Within transition-state theory on optB88-vdW//r2SCAN+rVV10, the reaction Zr(NMe2)4 → C8H23N4Zr* + H* (by C-H scission; Zr(NMe2)4 = tetrakis(dimethylamido)zirconium) at a full inhibitor layer of butanethiol (bound by BuSH → C4H9S* + ½ H2; 6.1 per nm²) on bare Cu(111) (1.48 nm² cell, gas at 10 Pa) (remark: not checked against measurements; a surface atom is drawn up, over an unknown barrier; from a constrained structure, not a true saddle; with estimated vibrations) is found to have a Arrhenius activation energy of the reaction from the adsorbed state (250 °C) of 2.86 eV, a log10 of the rate constant of the reaction from the adsorbed state in s⁻¹ (250 °C) of -16.8 and a log10 of the reaction probability per collision (250 °C) of -30.3.
Within transition-state theory on r2SCAN+rVV10, the reaction RuO3(OH)* + H2 → (RuO3(OH)·H2)* (with its H-H bond parted) on amorphous Al2O3 with 7.2 OH per nm², carrying the product of O-H* + RuO4 → O-RuO3(OH)* (1.11 nm² cell, gas at 10 Pa) (remark: not checked against measurements; one patch of a glass that a learned potential made; the slab has a lower form) is found to have a Arrhenius activation energy of the reaction from the adsorbed state (250 °C) of 0.13 eV, a log10 of the prefactor of the reaction from the adsorbed state in s⁻¹ (250 °C) of 11.1, a log10 of the rate constant of the reaction from the adsorbed state in s⁻¹ (250 °C) of 9.8, a log10 of the reverse rate constant in s⁻¹ (250 °C) of -19.7 and a log10 of the reaction probability per collision (250 °C) of -3.0.
The reaction Mo(NtBu)2(NMe2)2 → Mo(NtBu)(NMe2)2* + NtBu* (Mo(NtBu)2(NMe2)2 = bis(tert-butylimido)bis(dimethylamido)molybdenum) at a full inhibitor layer of bis(dimethylamino)dimethylsilane (bound by SiMe2(NMe2)2 → SiC6H17N2* + ½ H2; 2.0 per nm²), less one molecule per cell, on Mo (110), bare (10 Pa gas pressure, 1.54 nm² cell) was studied in transition-state theory on rev-vdW-DF2//r2SCAN+rVV10 (remark: not checked against measurements; an unconfirmed saddle; the inhibitors move aside, over an unknown barrier; with estimated vibrations), where its Arrhenius activation energy of the reaction from the adsorbed state (250 °C) equals 0.23 eV, its log10 of the rate constant of the reaction from the adsorbed state in s⁻¹ (250 °C) equals 10.9, its log10 of the reverse rate constant in s⁻¹ (250 °C) equals 6.7 and its log10 of the forward rate per site in s⁻¹, ignoring the reverse reaction (250 °C) equals 3.1.
The reaction OH* + tBuCOOH → O2CtBu* + H2O (tBuCOOH = pivalic acid) on amorphous SiO2 with 4.1 OH per nm² (1.45 nm² cell, gas at 10 Pa) was studied in transition-state theory on optB88-vdW//r2SCAN+rVV10 (remark: r2SCAN+rVV10 missed its lab check on sticking probabilities; one patch of a glass that a learned potential made; the saddle covers only part of the step; the slab has a lower form), where its Arrhenius activation energy of the reaction from the adsorbed state (250 °C) equals 1.23 eV, its log10 of the rate constant of the reaction from the adsorbed state in s⁻¹ (250 °C) equals 0.6, its log10 of the reverse rate constant in s⁻¹ (250 °C) equals 7.6 and its log10 of the reaction probability per collision (250 °C) equals -4.8.
Within transition-state theory on r2SCAN+rVV10, the reaction aniline → C6H6N* + H* (by C-H scission) on Ru (10-10), bare (10 Pa gas pressure, 0.92 nm² cell) (remark: this method missed its lab check on sticking probabilities; r2SCAN+rVV10's magnetism here may be an artefact) is found to have a Arrhenius activation energy of the reaction from the adsorbed state (250 °C) of 0.18 eV, a log10 of the prefactor of the reaction from the adsorbed state in s⁻¹ (250 °C) of 13.1, a log10 of the rate constant of the reaction from the adsorbed state in s⁻¹ (250 °C) of 11.3, a log10 of the reverse rate constant in s⁻¹ (250 °C) of 6.1 and a log10 of the reaction probability per collision (250 °C) of 0.0.
The reaction O-H* + Ru(PhEt)(Et-chd) → O-Ru(PhEt)(Et-chd·H)* (Ru(PhEt)(Et-chd) = (1-ethyl-1,4-cyclohexadiene)(ethylbenzene)ruthenium) on amorphous TiO2 with 4.1 OH/nm² (10 Pa gas pressure, 1.46 nm² cell) was studied in transition-state theory on r2SCAN+rVV10 (remark: this method missed its lab check on sticking probabilities; a higher saddle may lie on the way; a lower path may exist; crowded by its periodic images; one patch of a glass that a learned potential made; the saddle covers only part of the step), where its Arrhenius activation energy of the reaction from the adsorbed state (250 °C) equals 0.80 eV, its log10 of the prefactor of the reaction from the adsorbed state in s⁻¹ (250 °C) equals 11.9, its log10 of the rate constant of the reaction from the adsorbed state in s⁻¹ (250 °C) equals 4.1 and its log10 of the forward rate per site in s⁻¹, ignoring the reverse reaction (250 °C) equals 2.4.
The reaction Ge-H* + BuSH → Ge-SBu* + H2 (BuSH = butanethiol) on Ge(100)-(2×1) with two H per dimer, one on each dimer atom (10 Pa gas pressure, 1.28 nm² cell) was studied in transition-state theory on ωB97M-V//r2SCAN+rVV10 (remark: r2SCAN+rVV10 missed its lab check on sticking probabilities), where its Arrhenius activation energy of the reaction from the adsorbed state (250 °C) equals 2.09 eV, its log10 of the rate constant of the reaction from the adsorbed state in s⁻¹ (250 °C) equals -7.9, its log10 of the reverse rate constant in s⁻¹ (250 °C) equals -12.1 and its log10 of the reaction probability per collision (250 °C) equals -20.8.
The reaction [C4H10O3P]H* + HfCp(NMe2)3 → [C4H10O3P]Hf(C5H5)(NMe2)2* + HNMe2 (HfCp(NMe2)3 = (cyclopentadienyl)tris(dimethylamido)hafnium) at a full inhibitor layer of butylphosphonic acid (bound by BuPO3H2 → PC4H10O3* + ½ H2; 5.4 per nm²) on bare W(110) (1.48 nm² cell, gas at 10 Pa) was studied in transition-state theory on r2SCAN+rVV10 (remark: not checked against measurements; from a constrained structure, not a true saddle; with estimated vibrations), where its Arrhenius activation energy of the reaction from the adsorbed state (250 °C) equals 5.99 eV, its log10 of the prefactor of the reaction from the adsorbed state in s⁻¹ (250 °C) equals 8.2, its log10 of the rate constant of the reaction from the adsorbed state in s⁻¹ (250 °C) equals -49.5 and its log10 of the reaction probability per collision (250 °C) equals -63.1.
The reaction aniline → NHPh* + H* (by N-H scission) on Co(0001) with 1 ML of H in fcc hollow sites (10 Pa gas pressure, 0.84 nm² cell) was studied in transition-state theory on optB88-vdW//r2SCAN+rVV10 (remark: r2SCAN+rVV10 missed its lab check on sticking probabilities), where its Arrhenius activation energy of the reaction from the adsorbed state (250 °C) equals 2.00 eV, its log10 of the rate constant of the reaction from the adsorbed state in s⁻¹ (250 °C) equals -6.8, its log10 of the reverse rate constant in s⁻¹ (250 °C) equals 11.6 and its log10 of the reaction probability per collision (250 °C) equals -17.0.
The reaction SiH3Me → SiH2Me* + H* (SiH3Me = methylsilane) on adsorbate-free Si0.5Ge0.5(100) with p(2×2) dimer buckling (10 Pa gas pressure, 1.22 nm² cell) was studied in transition-state theory on optB88-vdW//r2SCAN+rVV10 (remark: r2SCAN+rVV10 missed its lab check on sticking probabilities; a lower path may exist; one random arrangement of the alloy), where its Arrhenius activation energy of the reaction from the adsorbed state (250 °C) equals 0.49 eV, its log10 of the rate constant of the reaction from the adsorbed state in s⁻¹ (250 °C) equals 8.0, its log10 of the reverse rate constant in s⁻¹ (250 °C) equals -2.5 and its log10 of the forward rate per site in s⁻¹, ignoring the reverse reaction (250 °C) equals 1.5.
Within transition-state theory on rev-vdW-DF2//r2SCAN+rVV10, the reaction O-H* + HfCl4 → O-HfCl3* + HCl at a full inhibitor layer of hexanethiol (bound by HexSH + OH* → C6H13S* + H2O; 4.2 per nm²), less one molecule per cell, on amorphous HfO2 with 6.7 OH/nm² (10 Pa gas pressure, 1.19 nm² cell) (remark: not checked against measurements; a higher saddle may lie on the way; an unconfirmed saddle; one patch of a glass that a learned potential made; with estimated vibrations) is found to have a Arrhenius activation energy of the reaction from the adsorbed state (250 °C) of 0.64 eV, a log10 of the rate constant of the reaction from the adsorbed state in s⁻¹ (250 °C) of 7.0, a log10 of the reverse rate constant in s⁻¹ (250 °C) of 10.2 and a log10 of the reaction probability per collision (250 °C) of 0.0.
Within transition-state theory on r2SCAN+rVV10, the reaction N-H* + MoCl5 → N-MoCl4* + HCl at a full inhibitor layer of HCOOH (bound by HCOOH + NH2* → CHO2* + NH3; 4.3 per nm²) on a-Si3N4 with 4.3 NH2/nm² and 4.3 NH/nm² (10 Pa gas pressure, 1.16 nm² cell) (remark: not checked against measurements; its edge-sharing tetrahedra may be unusually reactive; one patch of a glass that a learned potential made; the slab has a lower form; with estimated vibrations) is found to have a Arrhenius activation energy of the reaction from the adsorbed state (400 °C) of 1.26 eV, a log10 of the prefactor of the reaction from the adsorbed state in s⁻¹ (400 °C) of 13.2, a log10 of the rate constant of the reaction from the adsorbed state in s⁻¹ (400 °C) of 3.7, a log10 of the reverse rate constant in s⁻¹ (400 °C) of 5.5 and a log10 of the reaction probability per collision (400 °C) of -5.7.